Simulation summary

crystal  system  method  remark  thermodynamic threshold energy at 0 K [eV]
the gas-phase dissociative electron attachment e⁻ + ZrCl3(hfac) → ZrCl3⁻ + hfac  hfac: hexafluoroacetylacetonato  ωB97M-V//ωB97X-D3(BJ)  not checked against measurements; a ground state's spin is unsure  3.64
gas-phase dissociative ionization e⁻ + SiCl2(NMe2) → SiCl2 + NMe2⁺ (rearranged) + 2 e⁻  -  B2GP-PLYP-D3(BJ)//ωB97X-D3(BJ)  not checked against measurements  8.07
gas-phase dissociative ionization e⁻ + MnCp(CO)2(PF3) → Mn(CO)2(PF3) + Cp⁺ + 2 e⁻  -  PBE0-D3(BJ)//ωB97X-D3(BJ)  not checked against measurements; the double hybrid and the other functionals disagree  12.75
the gas-phase dissociative electron attachment e⁻ + Fe(OAc)3 → Fe(OAc)2⁻ (rearranged) + OAc  -  PBE0-D3(BJ)//ωB97X-D3(BJ)  not checked against measurements  1.97